Computed values

Formula, System, Functional, Remark, Transition-state energy relative to the separated reactants [eV], "Largest local barrier along the path, from an on-path minimum [eV]"
bare (110) face of tungsten, "reaction APTES → Si(OEt)2(C3H8N)* + OEt* (APTES = (3-aminopropyl)triethoxysilane), simulation cell cross-section 1.13 nm²", RPBE//r2SCAN+rVV10, r2SCAN+rVV10 missed its lab check on barriers, 0.30, 0.16